rhombohedral C4Nb3Zr in No. 166, Hf_Zr center, 1 out of 4
functional: DFT-PBEsol
energy of substitution: -0.13 eV

CuCd2GaS4 in I-42m, Mg substituting for Cu, 1 in 5
functional: DFT (r2SCAN)
energy of substitution: -0.97 eV

cubic S3W in No. 221, vanadium substitutional on W, 1 out of 8
functional: DFT-PBEsol
remark: doubtful
energy of substitution: -0.24 eV

Nb2AsP in P1, Hf substituting for Nb (site 2 of 4), 1 in 12
functional: DFT (LDA)
remark: doubtful: it includes the strain energy of another functional's geometry
energy of substitution: -0.25 eV

trigonal CSiSn in No. 156, In_Sn center (4-fold site), 1 out of 8
functional: TPSS
remark: doubtful: it includes the strain energy of another functional's geometry
energy of substitution: 0.40 eV

orthorhombic GeSiTiW in No. 25, Nb_W center, 1 out of 8
functional: DFT-PBEsol
energy of substitution: -0.67 eV

trigonal Al2NP in No. 156, Pb_Al center (3-fold site), 1 out of 18
functional: PET-MAD-S 1.6+D3(BJ) (machine-learned potential)
energy of substitution: 2.31 eV

SrHfO3 in Pnma, Sc substituting for Hf, 1 in 8
functional: DFT-PBEsol
energy of substitution: 2.86 eV

PbCdI4 in R-3m, In substituting for Pb, 1 in 4
functional: r2SCAN+rVV10
remark: doubtful: it includes the strain energy of another functional's geometry
energy of substitution: 0.82 eV

anti-ThCr2Si2-type BiLa2O2, Sb_Bi center, 1 out of 5
functional: PET-MAD-S 1.6 (machine-learned potential)
energy of substitution: -0.24 eV

hexagonal C2NbSi in No. 186, Ta_Nb center, 1 out of 8
functional: PW91
remark: doubtful: it includes the strain energy of another functional's geometry
energy of substitution: -0.19 eV

wurtzite BN, C_N center, 1 out of 18
functional: RPBE
remark: doubtful: it includes the strain energy of another functional's geometry
energy of substitution: 3.86 eV

rhombohedral GaInO4Zn in No. 160, N_O center (next to 1 Ga and 3 In), 1 out of 16
functional: r2SCAN+D3(BJ)
energy of substitution: 5.33 eV

trigonal C2SiTi in No. 156, Nb_Ti center (site 3 of 3), 1 out of 9
functional: MACE-MPA-0 (machine-learned potential)
energy of substitution: 0.08 eV

rhombohedral Ni3Pb2S2 in No. 166, As_Pb center (8-fold site), 1 out of 8
functional: DFT (r2SCAN)
energy of substitution: 0.79 eV

Pd, Zn_Pd center, 1 out of 27
functional: DFT-PBE
remark: doubtful: it includes the strain energy of another functional's geometry
energy of substitution: -1.49 eV

trigonal Rh3Si2 in No. 164, Pt_Rh center (12-fold site), 1 out of 18
functional: PET-OMat-S (machine-learned potential)
energy of substitution: 0.30 eV

rhombohedral PbS2Zn in No. 160, As_S center (3-fold site), 1 out of 14
functional: r2SCAN+rVV10
energy of substitution: 2.29 eV

monoclinic Al3GaN4 in No. 6, Sc_Al center (site 2 of 6), 1 out of 12
functional: DFT (LDA)
remark: doubtful: it includes the strain energy of another functional's geometry
energy of substitution: 0.08 eV

rhombohedral Cd3SSe2 in No. 146, As_S center (site 2 of 2), 1 out of 4
functional: DFT (r2SCAN)
energy of substitution: 2.35 eV

trigonal Cd4SeTe3 in No. 156, P_Te center (site 1 of 3), 1 out of 12
functional: DFT-PBE
energy of substitution: 1.49 eV

As2Te3 in C2/m, Mg substituting for As (next to 6 Te), 1 in 12
functional: PET-MAD-S 1.6+D3(BJ) (machine-learned potential)
energy of substitution: -1.94 eV

C15 HfZn2 in Fd-3m, Ti substituting for Hf, 1 in 8
functional: PET-OMat-S (machine-learned potential)
energy of substitution: 0.03 eV

fluorite-type Al2Cu in No. 225, Zn_Al center, 1 out of 16
functional: DFT-PBEsol
remark: doubtful
energy of substitution: 0.50 eV